Computed values

ordered AlAs<sub>0.5</sub>Sb<sub>0.5</sub>(11-20) surface (P3m1, #156), slab thickness = 8.3 Å by HSE06 hybrid DFT → computed direct band gap 1.902 eV